DFT results

With r2SCAN+rVV10//rev-vdW-DF2, we obtain for the surface reaction SiCl* + H* → HCl* + Si* on the Mo(111) surface (remark: the same calculation in rev-vdW-DF2 missed its lab check; probably too high; only an estimate, as no saddle converged; a reactant or product has no intact minimum) an activation barrier from the separately adsorbed reactants of 1.44 eV.
With rev-vdW-DF2, we obtain for the reaction Ru(C6H6)(chd)* + O* → Ru(cyclo[CH2CHCHCHCHCH])(C6H6)* + OH* on Ru(0001) (chd: 1,3-cyclohexadiene) (remark: this method missed its lab check) an activation barrier from the separately adsorbed reactants of 2.06 eV.